DFT results

- regular As-As bond near the Al2O3/As-terminated In0.5Ga0.5As(001) interface, 1.2 Å into the In0.5Ga0.5As from interface 2, the lower As-terminated (001) face of In0.5Ga0.5As against Al2O3, total charge 0, reaction: As-As + H2O → As-OH + H-As: HSE06 hybrid DFT (remark: one path at one site in one model; an end point may not be fully relaxed; more than one step, with one saddle converged; not checked against measurements) ETS relative to neutral site + H2O(g) 0.70 eV
- regular Al-O bond near the interface of amorphous Al2O3 on cubic bixbyite (Ia3̄) In2O3(001), 0.4 Å into the amorphous Al2O3 from interface 1, total charge 0, reaction: Al-O + H2O → Al-OH + H-O: HISS (remark: one path at one site in one model; the bonds that change differ from those named; an end point may not be fully relaxed; not checked against measurements) ETS relative to neutral site + H2O(g) 1.50 eV, final-state energy, EFS, with the bare neutral site and H2O in the gas phase as the energy zero 0.60 eV
- near-interface regular Zn–O bond, a-HfO2 on a-InGaZn4O7, 0.2 Å into the amorphous HfO2 from interface 1, total charge 0, reaction: among the atoms of Zn-O + H2O, a step that breaks O-Hf and O-H and forms Ga-O, Zn-O, Zn-O, O-Hf and O-H: r2SCAN meta-GGA (remark: one path at one site in one model; a more direct path may be much lower; not checked against measurements) ETS relative to neutral site + H2O(g) 0.49 eV
- a regular Al-O bond near the interface of Al2O3 on GaN(0001), 1.6 Å into the amorphous Al2O3 from interface 1, the Ga face, (0001), of GaN against Al2O3, total charge 0, reaction: Al-O + H2O → Al-OH + H-O: HSE06 hybrid DFT (remark: one path at one site in one model; the bonds that change differ from those named; more than one step, with one saddle converged; not checked against measurements) ETS relative to neutral site + H2O(g) 1.42 eV
- O vacancy near where SiO2 meets the (11-20) face of 4H-SiC, 0.0 Å into the amorphous SiO2 from interface 1, total charge 0, reaction: Si-Si + H2O → Si-OH + H-Si: HSE06 hybrid DFT (remark: one path at one site in one model; an end point may not be fully relaxed; may include a change elsewhere in the stack; not checked against measurements) ETS relative to neutral site + H2O(g) 1.74 eV, final-state energy, EFS, with the bare neutral site and H2O in the gas phase as the energy zero 0.18 eV
- a regular Hf-O bond near the interface of amorphous HfO2 on amorphous SiO2, 2.1 Å into the amorphous HfO2 from interface 1, total charge 0, reaction: among the atoms of Hf-O + H2O, a step that breaks Hf-O, Hf-O, Hf-O and O-H and forms Hf-O, Hf-O, Hf-O, Hf-O, Hf-O and O-H: HISS (remark: one path at one site in one model; a more direct path may be much lower; not checked against measurements) ETS relative to neutral site + H2O(g) 2.26 eV
- regular Al-Sn bond near the interface of amorphous Al2O3 on SnO(001), 0.7 Å into the SnO from interface 1, total charge 0, reaction: Al-Sn + H2O → Al-OH + H-Sn: HSE06+D3(BJ) (remark: one path at one site in one model; an end point may not be fully relaxed; not checked against measurements) ETS relative to neutral site + H2O(g) 1.44 eV, final-state energy, EFS, with the bare neutral site and H2O in the gas phase as the energy zero 0.02 eV
- regular Ge-Ge bond near the nitrogen-incorporated GeO2/Ge(001) interface, 1.1 Å into the Ge from interface 2, total charge 0, reaction: among the atoms of Ge-Ge + H2O, a step that breaks Ge-Ge and O-H and forms Ge-H and Ge-H: RPBE (remark: one path at one site in one model; a more direct path may be much lower; not checked against measurements) ETS relative to neutral site + H2O(g) 2.76 eV
- near-interface regular Zr–O bond, a-ZrO2 on a-SiO2, 2.1 Å into the amorphous ZrO2 from interface 1, total charge 0, reaction: Zr-O + H2O → Zr-OH + H-O: HSE06 hybrid DFT (remark: one path at one site in one model; the bonds that change differ from those named; an end point may not be fully relaxed; may include a change elsewhere in the stack; more than one step, with one saddle converged; not checked against measurements) ETS relative to neutral site + H2O(g) 1.61 eV
- regular Hf-O bond near the interface of orthorhombic Hf0.5Zr0.5O2(100) on amorphous SiO2, 0.2 Å into the orthorhombic Hf0.5Zr0.5O2 from interface 1, total charge 0, reaction: among the atoms of Hf-O + H2O, a step that breaks Hf-O, O-Si and O-H and forms O-H: r2SCAN meta-GGA (remark: one path at one site in one model; a more direct path may be much lower; not checked against measurements) ETS relative to neutral site + H2O(g) -0.07 eV
- defect-free In-O bonding site near the interface of an a-SiO2 film on a-InGaZnO4 (model 2), 0.4 Å into the amorphous SiO2 from interface 1, total charge 0, reaction: In-O + H2O → In-OH + H-O: HISS (remark: one path at one site in one model; the bonds that change differ from those named; an end point may not be fully relaxed; may include a change elsewhere in the stack; not checked against measurements) ETS relative to neutral site + H2O(g) 2.18 eV, final-state energy, EFS, with the bare neutral site and H2O in the gas phase as the energy zero 1.91 eV
- a regular Si-Si bond near the interface of Si4O5N2 on Si(001), 0.1 Å into the amorphous Si4O5N2 from interface 2, total charge 0, reaction: among the atoms of Si-Si + H2O, a step that breaks Si-Si and O-H and forms Si-H, Si-O and Si-H: HSE06 hybrid DFT (remark: one path at one site in one model; a more direct path may be much lower; not checked against measurements) ETS relative to neutral site + H2O(g) 2.50 eV
- near-interface regular Al–O bond, a-Al2O3 on a-InGaZn4O7, 2.9 Å into the amorphous Al2O3 from interface 1, total charge 0, reaction: Al-O + H2O → Al-OH + H-O: RPBE (remark: one path at one site in one model; the bonds that change differ from those named; more than one step, with one saddle converged; not checked against measurements) ETS relative to neutral site + H2O(g) 2.49 eV
- ordinary bond between two Si atoms near the boundary between SiO2 and Si0.5Ge0.5(001) epitaxially strained to Si, 1.6 Å into the Si0.5Ge0.5 from interface 1, total charge 0, reaction: among the atoms of Si-Si + H2O, a step that breaks Si-Si and O-H and forms Si-O, Si-H and Si-O: r2SCAN meta-GGA (remark: one path at one site in one model; a more direct path may be much lower; not checked against measurements) ETS relative to neutral site + H2O(g) 2.15 eV
- near-interface regular Si–O bond, a-La2O3 on a-SiO2, 2.7 Å into the amorphous SiO2 from interface 1, total charge 0, reaction: Si-O + H2O → Si-OH + H-O: RPBE (remark: one path at one site in one model; more than one step, with one saddle converged; not checked against measurements) ETS relative to neutral site + H2O(g) 1.65 eV
- regular Si-O bond near the interface of HfO2/SiO2 on Si(001), 1.7 Å into the amorphous SiO2 from interface 1, the upper (001) face of Si against SiO2, total charge 0, reaction: among the atoms of Si-O + H2O, a step that breaks Hf-O and O-H and forms O-H and Si-O: HSE06 hybrid DFT (remark: one path at one site in one model; a more direct path may be much lower; an end point may not be fully relaxed; not checked against measurements) ETS relative to neutral site + H2O(g) 1.54 eV
- regular Si-O bond near the interface of SiO2 on the polar faces of GaN, 1.3 Å into the amorphous SiO2 from interface 1, the Ga face, (0001), of GaN against SiO2, total charge 0, reaction: Si-O + H2O → Si-OH + H-O: HISS (remark: one path at one site in one model; an end point may not be fully relaxed; more than one step, with one saddle converged; not checked against measurements) ETS relative to neutral site + H2O(g) 0.79 eV